inverse perovskite Ba3SiO; r2SCAN, at 300 K with vibrations; volume at 300 K with vibrations by r2SCAN: 31.35 Å³ per atom
ZnSn(BO3)2 [#148], (10-17) facet; DFT-r2SCAN; surface energy: 0.96 J/m²
AgIn5Se8 [#111]; r2SCAN+rVV10, from the elastic constants; longitudinal sound speed of a polycrystal: 3.14 km/s; shear sound speed of a polycrystal: 1.66 km/s; Debye temperature from the elastic constants: 179 K
Cu2B2Se3S [#5]; r2SCANh (remark: without LO-TO splitting); top optical phonon: 631 cm⁻¹